Simulation summary

Task: estimate the r²SCAN result for ScSr₂TlO₅ [No. 46].
Answer: hole effective mass along the c axis 0.68 mₑ and m_h* along b 1.2 mₑ

Q: What does r2SCAN+U+rVV10 give for VAl₂Cl₈ [No. 15]?
A: The m_h* along b is 24 mₑ.

Task: estimate the r²SCAN result for δ-Tm2S3 [P21/m].
Answer: effective hole mass 9° away from the [101̄] direction 0.74 mₑ, m_h* along b 1.0 mₑ and effective hole mass 21° away from the [101] direction 2.2 mₑ

Q: What does r²SCAN give for ZnSrO₂ [No. 62]?
A: The hole effective mass along a is 0.84 mₑ, the m_h* along b is 7.0 mₑ and the hole effective mass along the c axis is 44 mₑ.

Q: What does r2SCAN+U give for TiCrSr₂O₆ [No. 12]?
A: The effective mass of holes normal to the (100) plane is 1.6 mₑ, the m_h* along b is 4.2 mₑ and the hole effective mass along the c axis is 4.4 mₑ.

Q: What does r2SCAN+rVV10 give for BiMg₃Sb [No. 156]?
A: The hole effective mass in the ab plane is 1.1 mₑ and the hole effective mass along the c axis is 0.10 mₑ.

Q: What does r2SCAN+rVV10 give for TaKCs₂Te₄ [No. 121]?
A: The hole effective mass in the ab plane is 0.93 mₑ and the hole effective mass along the c axis is 1.4 mₑ.

Q: What does r2SCAN+rVV10 give for KBaAsS4 [P21/m]?
A: The m_h* along b is 0.35 mₑ, the effective mass of holes at 2° to the a-axis is 8.0 mₑ and the m_h at 2° to the (001) plane normal is 26 mₑ.

Task: estimate the r²SCAN result for CuBaSF [No. 129].
Answer: hole effective mass in the ab plane 0.86 mₑ

Q: What does r2SCAN+rVV10 give for Na₂SiSe₄ [No. 12]?
A: The m_h* along b is 0.54 mₑ, the hole effective mass m_h* at 18° from [001] is 1.1 mₑ and the effective mass of holes at 18° to the bc-plane normal is 3.0 mₑ.

Task: estimate the r2SCAN+rVV10 result for Os₂NaBr₈ [No. 2].
Answer: effective mass of holes at 14° to the bc-plane normal 2.2 mₑ, m_h at 12° to the (001) plane normal 2.4 mₑ and effective mass of holes at 15° to the b-axis 4.0 mₑ

Q: What does r²SCAN give for LaP₅O₁₄ [No. 14]?
A: The hole effective mass m_h* at 10° from [001] is 19 mₑ, the m_h* along b is 25 mₑ and the effective mass of holes at 10° to the bc-plane normal is 37 mₑ.

Q: What does r²SCAN give for ZrCrCuS₄ [No. 74]?
A: The m_h* along b is 0.77 mₑ, the hole effective mass along a is 0.78 mₑ and the hole effective mass along the c axis is 0.88 mₑ.

Q: What does r2SCAN+U give for TlBi2MnO6 [P1]?
A: The m_h at 25° to the (001) plane normal is 2.8 mₑ, the effective mass of holes at 15° to the a-axis is 14 mₑ and the effective hole mass 4° away from the [011̄] direction is 21 mₑ.

Task: estimate the r2SCAN+rVV10 result for C₁₃H₁₃NO₂S [No. 4].
Answer: m_h* along b 6.7 mₑ and effective mass of holes at 3° to the a-axis 6.8 mₑ

Q: What does r²SCAN give for PuLi₇O₆ [No. 146]?
A: The hole effective mass in the ab plane is 23 mₑ and the hole effective mass along the c axis is 7.0 mₑ.

Task: estimate the r²SCAN result for DyTb₂Li₃S₆ [No. 12].
Answer: hole effective mass perpendicular to the ab plane 0.45 mₑ, hole effective mass along a 2.2 mₑ and m_h* along b 2.2 mₑ

Q: What does r²SCAN give for GdLaRb₂O₄ [No. 164]?
A: The hole effective mass in the ab plane is 5.0 mₑ.

Q: What does r2SCAN+rVV10 give for C₁₅H₁₆Cl₄S₂Sn [No. 15]?
A: The effective hole mass 6° away from the [101] direction is 0.55 mₑ, the m_h* along b is 3.8 mₑ and the effective mass of holes at 28° to the a-axis is 11 mₑ.

Task: estimate the r2SCAN+rVV10 result for C₁₆H₁₂FeO₂Se [No. 2].
Answer: effective hole mass 13° away from the [111] direction 2.0 mₑ and effective hole mass 27° away from the [11̄1̄] direction 31 mₑ

Task: estimate the r²SCAN result for Rb3Au2I [I4/mmm].
Answer: hole effective mass in the ab plane 2.3 mₑ and hole effective mass along the c axis 6.7 mₑ

Q: What does r²SCAN give for Rb3YSb2O6 [P-3m1]?
A: The hole effective mass in the ab plane is 1.1 mₑ and the hole effective mass along the c axis is 1.5 mₑ.

Task: estimate the r2SCAN+U+rVV10 result for VTl₂NaBr₆ [No. 148].
Answer: hole effective mass in the ab plane 2.6 mₑ and hole effective mass along the c axis 8.4 mₑ

Task: estimate the r²SCAN result for Rb2H2P2O6·2H2O [P21/c].
Answer: m_h* along b 7.0 mₑ and hole effective mass along the c axis 10 mₑ